| compound | case | functional | remark | core-electron binding energy shift ΔCEBE of O 1s from the O mean in the defect-free film [eV] |
|---|---|---|---|---|
| amorphous indium gallium zinc oxide with an atomic ratio of In:Ga:Zn = 2:3:1 | O atom (of a hydroxyl; neighbours Ga at 2.01 Å (which has 5 O), In at 2.18 Å (6 O), In at 2.38 Å (6 O); H at 0.972 Å; 0.97 Å from the defect) at interstitial H (charge +1; as a hydroxyl; nearest metals Ga at 2.5 Å, In at 2.6 Å, In at 2.8 Å, In at 2.8 Å and In at 3.1 Å) | r²SCAN ΔSCF | a learned potential made the glass; without the cell's charged background, about 0.2 eV higher per unit of positive charge | 1.47 |